rSCAN predicts that Fe3Ti2Si (space group P-3m1) (remark: doubtful: it includes the strain energy of another functional's geometry) has an alloy formation enthalpy from the Pm-3m parent compounds FeSi and FeTi of -176.1 meV per atom.